DFT results

r²SCAN+rVV10 with HSE06 band edges run on palladium iodate in Pbca, no. 61, H_{i} defect, in equilibrium with the phases into which the crystal would decompose finished: energy of formation for net charge +1 with the electron chemical potential at the VBM = -0.43 eV, energy of formation for net charge 0 with the electron chemical potential at the VBM = 1.59 eV, energy of formation for net charge -1 with the electron chemical potential at the VBM = 3.39 eV